Computed values

At the r2SCAN level, BaAg6Ga2 (P4/mmm) shows a G of 21.1 GPa, a modulus of elasticity of 57.3 GPa, a Poisson's ratio of 0.36, a ρ_calc of 8.20 g cm⁻³, an incompressibility K of 66.7 GPa and a Ranganathan–Ostoja-Starzewski anisotropy index of 4.8.
At the r2SCAN level, Al1 O4 Si1 Tl1 (No. 62) shows a G of 34.0 GPa, a modulus of elasticity of 86.5 GPa, a Poisson's ratio of 0.27, a ρ_calc of 5.10 g cm⁻³, an incompressibility K of 50.8 GPa and a Ranganathan–Ostoja-Starzewski anisotropy index of 1.6.